Li6SbAs (10-10) in R-3m, #166, d_slab = 6.5 Å by vdW-DF-C09 → EA 2.6 eV
KNaTaNbO6 in F-43m, #216 by DFT (PBE) (remark: doubtful) → direction-averaged hole mass mh (harmonic mean) 1.594 m0
In4P3Sb in P3m1, #156, neutral Sb_In center (site 3 of 4), 32 atoms/cell by DFT (PBE) → mean outward relaxation of the nearest neighbours around the defect 0.082 Å, displacement d_max of the most displaced host atom 0.123 Å
CdZn2SSe2 (010) in Cm, #8, d_slab = 8.1 Å by DFT (PBE) → surface energy 0.3 J/m²
SrCaHfGeO6 in F-43m, #216 by DFT (PBEsol) → electron effective mass m* 0.37 m0
YInN2 in I41/amd, (001) surface, 9.3 Å film by LAK → theoretical band-gap energy 0.4 eV
YIn2AlO6 in R3, #146 by optB86b-vdW+U → theoretical widest DOS gap near the Fermi level EF 2.627 eV, theoretical energy separation between the highest filled and lowest empty states 2.627 eV
Ti2CN in R-3m, V substituting for Ti, 1 in 14 by DFT (PBE) → near-Fermi-level density of states (DOS, window half-width ≈ 0.4 eV) 0.332 states/eV per atom
cassiterite (SnO2), (100) surface plane, d_slab = 11.9 Å by PBE+D3 → EA 7.1 eV; vs experiment: SnO2 (P42/mnm): electron affinity = 4.8 eV
GeSSe, Ga_Ge center (next to 2 S and 4 Se) in a sheet, 1 out of 16 by DFT (PBE) → electron work function 5.8 eV
Bi2Sc2S3Te3 in Cm, #8 by PBE+D3(BJ) → E_f -0.9 eV per atom
HgIn2 in I4/mmm, #139 by DFT (PBE) → near-Fermi-level density of states (DOS, window half-width ≈ 0.2 eV) 0.409 states/eV per atom, ⟨vF⟩ 13.09 10⁵ m/s